DFT results

Q: What does r²SCAN molecular dynamics give for the recoil ejection of O from the surface of rearranged form of amorphous SiO2 with OH (kick along the outward normal to the O atom, which has 2 O-Si bonds to the surface and lies 1.59 Å below the highest atom, 1.45 nm² cell at 0 K, one trajectory after a recoil of 12.58 eV) (remark: a learned potential made the glass)?
A: The E_⊥(O) at t = 56.79 fs is 1.36 eV, the E_⊥(O) at t = 68.79 fs is 1.28 eV, the E_⊥(O) at t = 82.29 fs is 1.25 eV and the E_⊥(O) at t = 94.29 fs is 1.22 eV.